Computed values

When CsRbK2BeAs2 (R3m) is calculated with HSE06, the density ρ is 2.820 g/cm3, the ⟨dNN⟩ is 2.920 Å, the length of lattice vector a is 5.804 Å, the c is 27.57 Å, the average bond length from Cs to its 10 closest atoms is 3.912 Å and the average bond length from Rb to its 10 closest atoms is 3.897 Å. When Al4CuMo3 (P4/mmm) is calculated with r2SCAN, the density ρ is 6.540 g/cm3, the ⟨dNN⟩ is 2.705 Å, the length of lattice vector a is 3.839 Å, the c is 7.912 Å and the mean Mo-site bond distance (CN = 8) is 2.743 Å. When La2MgGeO6 (C2/m) is calculated with r2SCAN, the density ρ is 6.663 g/cm3, the ⟨dNN⟩ is 2.012 Å, the length of lattice vector a is 9.500 Å, the b is 5.476 Å, the c is 5.528 Å and the cell angle beta (conventional cell) is 125.3 °. When ReRh2 (Immm) is calculated with r2SCAN, the density ρ is 15.58 g/cm3, the ⟨dNN⟩ is 2.669 Å, the length of lattice vector a is 2.693 Å, the b is 3.823 Å, the c is 8.116 Å and the mean Re-site bond distance (CN = 12) is 2.697 Å. We ran r2SCAN on Ga5InCa4Si2 (Imm2) and found that its density ρ is 4.071 g/cm3, its ⟨dNN⟩ is 2.683 Å, its length of lattice vector a is 4.222 Å, its b is 17.87 Å, its c is 7.354 Å and its mean Ca-site bond distance (CN = 12) is 3.313 Å. We ran r2SCAN on MoNbSi4 (P4/mmm) and found that its density ρ is 5.966 g/cm3, its ⟨dNN⟩ is 2.627 Å, its length of lattice vector a is 3.232 Å, its c is 8.024 Å and its mean Nb-site bond distance (CN = 10) is 2.677 Å. When BiHgAgF6 (P3) is calculated with PBEsol, the density ρ is 8.646 g/cm3, the ⟨dNN⟩ is 2.395 Å, the length of lattice vector a is 6.220 Å, the c is 3.620 Å and the mean Ag-site bond distance (CN = 6) is 2.425 Å. When RhLa2 (P-3m1) is calculated with r2SCAN, the density ρ is 6.159 g/cm3, the ⟨dNN⟩ is 2.861 Å, the length of lattice vector a is 4.188 Å, the c is 6.758 Å and the mean Rh-site bond distance (CN = 6) is 2.861 Å. We ran r2SCAN on HgCd2SSe2 (P3m1) and found that its density ρ is 6.109 g/cm3, its ⟨dNN⟩ is 2.607 Å, its length of lattice vector a is 4.289 Å, its c is 10.50 Å and its mean Cd-site bond distance (CN = 4) is 2.611 Å. When TlNaS (P4/nmm) is calculated with HSE06, the density ρ is 5.561 g/cm3, the ⟨dNN⟩ is 2.814 Å, the length of lattice vector a is 4.771 Å, the c is 6.807 Å and the mean Tl-site bond distance (CN = 9) is 3.389 Å. We ran r2SCAN on CsLi2Bi (Pmmn) and found that its density ρ is 4.372 g/cm3, its ⟨dNN⟩ is 3.076 Å, its length of lattice vector a is 4.917 Å, its b is 7.658 Å, its c is 7.177 Å and its average bond length from Bi to its 6 closest atoms is 2.878 Å. We ran r2SCAN on ZnCa3N2O (P4/mmm) and found that its density ρ is 3.538 g/cm3, its ⟨dNN⟩ is 2.125 Å, its length of lattice vector a is 3.533 Å, its c is 8.634 Å and its average distance from the Ca site to its first coordination shell is 2.475 Å. When Al2Mn5 (R-3m) is calculated with PBEsol (remark: doubtful), the density ρ is 6.874 g/cm3, the ⟨dNN⟩ is 2.395 Å, the length of lattice vector a is 3.990 Å, the c is 17.27 Å and the average distance from the Mn site to its first coordination shell is 2.565 Å. We ran r2SCAN on Ga4AlP2N2Sb (Imm2) and found that its density ρ is 4.955 g/cm3, its ⟨dNN⟩ is 2.114 Å, its length of lattice vector a is 3.628 Å, its b is 18.19 Å, its c is 5.257 Å and its average bond length from P to its 4 closest atoms is 2.351 Å. We ran r2SCAN on ZnCd5S5Te (Cm) and found that its density ρ is 5.395 g/cm3, its ⟨dNN⟩ is 2.492 Å, its length of lattice vector a is 20.22 Å, its b is 3.879 Å, its c is 7.372 Å and its cell angle beta (conventional cell) is 103.0 °. We ran r2SCAN on InNaCs2Br4 (P2/m) and found that its density ρ is 3.797 g/cm3, its ⟨dNN⟩ is 3.273 Å, its length of lattice vector a is 8.357 Å, its b is 4.785 Å, its c is 8.362 Å and its cell angle beta (conventional cell) is 108.9 °. When YLaIrZn (F-43m) is calculated with r2SCAN, the density ρ is 8.882 g/cm3, the ⟨dNN⟩ is 3.089 Å, the length of lattice vector a is 7.133 Å and the mean La-site bond distance (CN = 8) is 3.089 Å. When YCsS2 (R-3m) is calculated with r2SCAN, the density ρ is 4.068 g/cm3, the ⟨dNN⟩ is 2.955 Å, the length of lattice vector a is 4.088 Å, the c is 24.19 Å and the mean Y-site bond distance (CN = 6) is 2.777 Å. We ran r2SCAN on Cd2GeSiN4 (I-4) and found that its density ρ is 6.395 g/cm3, its ⟨dNN⟩ is 1.894 Å, its length of lattice vector a is 4.861 Å, its c is 8.387 Å and its mean Cd-site bond distance (CN = 4) is 2.271 Å. When Na2LaScTe4 (P2/m) is calculated with r2SCAN, the density ρ is 4.791 g/cm3, the ⟨dNN⟩ is 3.089 Å, the length of lattice vector a is 7.722 Å, the b is 4.442 Å, the c is 7.906 Å and the cell angle beta (conventional cell) is 108.9 °. We ran PBEsol on HfWCu (P4/nmm) and found that its density ρ is 14.83 g/cm3, its ⟨dNN⟩ is 2.678 Å, its length of lattice vector a is 3.220 Å, its c is 9.197 Å and its mean W-site bond distance (CN = 14) is 2.975 Å. When InGaAg2Sr (Imm2) is calculated with r2SCAN, the density ρ is 6.858 g/cm3, the ⟨dNN⟩ is 2.796 Å, the length of lattice vector a is 4.495 Å, the b is 4.628 Å, the c is 11.36 Å and the mean In-site bond distance (CN = 4) is 2.762 Å. We ran PBEsol on Sn5Mg (P-62m) and found that its density ρ is 6.752 g/cm3, its ⟨dNN⟩ is 3.248 Å, its length of lattice vector a is 5.686 Å, its c is 5.427 Å and its mean Sn-site bond distance (CN = 12) is 3.299 Å. We ran r2SCAN on AlCuW (Fmmm) and found that its density ρ is 10.70 g/cm3, its ⟨dNN⟩ is 2.490 Å, its length of lattice vector a is 4.776 Å, its b is 7.799 Å, its c is 9.140 Å and its mean W-site bond distance (CN = 13) is 2.818 Å. When Mo3TiC2Sn2 (P3m1) is calculated with r2SCAN, the density ρ is 8.396 g/cm3, the ⟨dNN⟩ is 2.324 Å, the length of lattice vector a is 3.190 Å, the c is 13.40 Å and the mean Mo-site bond distance (CN = 3) is 2.136 Å. We ran r2SCAN+D3(BJ) on TiZrSnS6 (Cm) and found that its density ρ is 3.794 g/cm3, its ⟨dNN⟩ is 2.472 Å, its length of lattice vector a is 13.19 Å, its b is 3.582 Å, its c is 8.652 Å and its cell angle beta (conventional cell) is 105.4 °. When SnZrNbWS8 (P-1) is calculated with r2SCAN, the density ρ is 4.574 g/cm3, the ⟨dNN⟩ is 2.458 Å, the length of lattice vector a is 6.842 Å, the b is 7.047 Å, the c is 7.464 Å and the mean Nb-site bond distance (CN = 6) is 2.477 Å. When Ge5C (P-3m1) is calculated with r2SCAN, the density ρ is 5.423 g/cm3, the ⟨dNN⟩ is 2.227 Å, the length of lattice vector a is 3.762 Å, the c is 18.75 Å and the mean C-site bond distance (CN = 4) is 2.188 Å. When Pb2Sr6SO (Fm-3m) is calculated with r2SCAN, the density ρ is 5.197 g/cm3, the ⟨dNN⟩ is 2.847 Å, the length of lattice vector a is 10.81 Å, the average bond length from O to its 6 closest atoms is 2.569 Å and the average bond length from S to its 6 closest atoms is 2.836 Å. As measured, WSrO4 (scheelite, I41/a) has a density of 6.354 g/cm³. We ran PBEsol on WSrO4 (Cmc21) and found that its density ρ is 6.907 g/cm3, its ⟨dNN⟩ is 1.974 Å, its length of lattice vector a is 3.879 Å, its b is 14.60 Å, its c is 5.697 Å and its closest interatomic contact involving tungsten is 1.804 Å. When Mg3CaH4P4 (P2) is calculated with PBEsol, the density ρ is 1.947 g/cm3, the ⟨dNN⟩ is 1.815 Å, the length of lattice vector a is 6.413 Å, the c is 6.872 Å, the cell angle beta (conventional cell) is 95.62 ° and the average distance from the P site to its first coordination shell is 1.451 Å. When Ga3AgSc2 (P3m1) is calculated with r2SCAN, the density ρ is 6.131 g/cm3, the ⟨dNN⟩ is 2.669 Å, the length of lattice vector a is 4.337 Å, the c is 6.767 Å and the mean Ag-site bond distance (CN = 10) is 2.845 Å.